DFT results

## olivine-type LiScGeO<sub>4</sub>
r²SCAN shifted to the HSE06 gap results
refractive index n<sub>a</sub> at 589 nm: 1.85
index of refraction along b at a wavelength of 589 nm: 1.82
n<sub>c</sub>(589 nm): 1.84

## GeAs<sub>2</sub> (Pbam)
r²SCAN+rVV10 results
Ge 4s electron count per atom (filled states): 1.4
centre of gravity of the occupied Ge 4s states with respect to the top of the valence band: -9.08 eV
Ge 4p electron count per atom (filled states): 2.5
As 4s electron count per atom (filled states): 1.7
centre of gravity of the occupied As 4s states with respect to the top of the valence band: -10.46 eV
As 4p electron count per atom (filled states): 3.3

## SrBi2Te4 (R-3m)
r²SCAN+rVV10 results
centre of gravity of the occupied Te 5p states with respect to the top of the valence band: -2.06 eV

## Ti4TaN4 (I4/m)
r2SCAN results
ε<sub>1</sub> at 633 nm: -11
imaginary part of the dielectric constant at a wavelength of 633 nm: 29

## Bi<sub>2</sub>CuS<sub>4</sub> (Pnma)
r²SCAN+rVV10 results
Bi 6s electron count per atom (filled states): 1.9
mean energy of the filled bismuth 6s states measured from the Fermi level: -10.16 eV
Bi 6p electron count per atom (filled states): 2.2
Cu 3d electron count per atom (filled states): 9.6
mean energy of the filled copper 3d states measured from the Fermi level: -2.11 eV
S 3p electron count per atom (filled states): 4.7

## Ba<sub>2</sub>CuOsO<sub>6</sub> (I4/mmm)
r²SCAN+U results
ε″ (interband, 0.5 eV): 1.7
ε″ (interband, 0.75 eV): 0.09
ε″ (interband, 1 eV): 0.01
ε″ (interband, 1.25 eV): 0.01
ε″ (interband, 1.5 eV): 0.08
ε″ (interband, 2 eV): 1.2

## Cu<sub>2</sub>VO<sub>3</sub>(AsO<sub>4</sub>) (Cm)
r2SCAN results
average electron effective mass: 8.00 mₑ

## Ni<sub>2</sub>RhBi<sub>4</sub> (C2/m)
r2SCAN results
single-crystal elastic constant C46: 8.8 GPa

## (PCl<sub>4</sub>)(ICl<sub>2</sub>) (P-42<sub>1</sub>m)
r²SCAN+rVV10 results
mean P Bader volume: 6.0 Å3
mean I Bader volume: 46.8 Å3
mean Cl Bader volume: 29.6 Å3

## VMnRuIr (F-43m)
r2SCAN results
max. atomic-sphere spin moment m<sub>s</sub>: 3.78 Bohr magnetons

## MnCrAsO<sub>6</sub> (P4<sub>2</sub>nm)
r²SCAN+U results
net magnetic moment μ: 0.00 μB/atom

## K<sub>2</sub>CaZr(C<sub>2</sub>O<sub>4</sub>)<sub>4</sub>·8H<sub>2</sub>O (I-4)
HSE06 results
calculated E<sub>g</sub>: 4.91 eV